Calculated properties

1. cubic MgPtZn (F-43m): r2SCAN meta-GGA lattice constant a 6.046 Å, density 8.558 g/cm³, mean distance to the nearest neighbour 2.618 Å, mean distance from Zn to its 4 nearest neighbours 2.618 Å
2. monoclinic CdHg4Te5 (Cm): GAM calculated gap between filled and empty levels 0.000 eV
3. tetragonal CoNbGe2 (P4/nmm), neutral Ge self-interstitial (Ge_i), relative to the pure elements, supercell of 32 atoms: HSE06 hybrid DFT (remark: doubtful: it includes the strain energy of another functional's geometry) formation energy 5.12 eV
4. trigonal Nb3Mo3CN5 (P3m1), neutral antisite C on the N sublattice (C_N) (site 5 of 5), relative to the pure elements, supercell of 48 atoms: r2SCAN meta-GGA formation energy 0.74 eV
5. HfPt3Se5Te3 (P3m1), As substituting for Se (site 4 of 5), 1 in 15: PET-OMat-S (machine-learned potential) (remark: doubtful: it includes the strain energy of another functional's geometry) substitution energy 0.32 eV
6. trigonal Zr2TiSn2Se10 (P3m1), neutral Se vacancy (V_Se) (site 7 of 10), relative to the pure elements, supercell of 45 atoms: HSE06+D3(BJ) (remark: doubtful: it includes the strain energy of another functional's geometry) formation energy 1.72 eV
7. monoclinic BaPbHgO2Br2 (Cm), substitutional Li on the Hg site (Li_Hg), 1 out of 4: HSE06 hybrid DFT calculated widest gap near the Fermi level 2.465 eV, calculated gap between filled and empty levels 1.395 eV, net spin moment of the cell 1 μB, largest spin moment on one atom 0.762 μB
8. Cu2GeTe3 (Cm): r2SCAN meta-GGA lattice constant a 7.317 Å, lattice constant b 12.65 Å, lattice constant c 4.291 Å, density 6.015 g/cm³, mean distance to the nearest neighbour 2.565 Å, mean distance from Ge to its 4 nearest neighbours 2.664 Å [measured: Cu2GeTe3 (diamond type): density 6.14 g/cm³]